Computed values

SrSeO4 [Cmcm] by r²SCAN -> energy separation between the two highest valence bands 0.00 eV
K3InF6 [Pn-3] by r²SCAN -> energy separation between the two highest valence bands 0.00 eV
trigonal Lu2CAt2 [P-3m1, trigonal] by r²SCAN+rVV10 -> energy separation between the two highest valence bands 0.00 eV
monoclinic C10H14N4S2 [P2_1/c, monoclinic] by r²SCAN+rVV10 -> energy separation between the two highest valence bands 0.00 eV
AgHgPS3 [Cc] by r²SCAN -> energy separation between the two highest valence bands 0.18 eV
orthorhombic BaSm2Te4 [Pnma, orthorhombic] by r²SCAN+rVV10 -> energy separation between the two highest valence bands 0.12 eV
rhombohedral LiIn2S3Br [R-3m, rhombohedral] by r²SCAN -> energy separation between the two highest valence bands 0.00 eV
monoclinic AgBSe2 [C2/c, monoclinic] by r²SCAN -> energy separation between the two highest valence bands 1.04 eV
CsTl2BiBr6 [R3] by r²SCAN+rVV10 -> energy separation between the two highest valence bands 0.24 eV
rhombohedral La3O3Se [R-3, rhombohedral] by r²SCAN -> energy separation between the two highest valence bands 2.94 eV
orthorhombic Li2AlF5 [Cmcm, orthorhombic] by r²SCAN -> energy separation between the two highest valence bands 0.00 eV
triclinic C14H13N5O5 [P-1, triclinic] by r²SCAN+rVV10 -> energy separation between the two highest valence bands 0.05 eV